r2SCAN gives a neutral F vacancy defect (site 1 of 2) in K5F4Cl in R-3m (40-atom simulation cell) an average outward displacement of the defect's nearest neighbors of 0.111 angstrom and a maximum atomic displacement in the host lattice of 0.120 angstrom.

r2SCAN gives the (11-20) Ni3Pt2Co2 surface in R3m (thickness t = 5.2 Å) a nearest-neighbor distance averaged over all atoms of 2.392 angstrom, a film thickness (nucleus to nucleus) of 4.104 angstrom and a shortest interatomic contact of 2.289 angstrom.

LDA predicts that Cu2SrSi2 in I4/mmm has a N(E) within ~0.4 eV of E_F of 0.338 states/eV per atom.

r2SCAN predicts that the (11-20) GaIn3ScN5 surface in R3m (thickness t = 6.9 Å) has an E_surf of 1.50 J/m².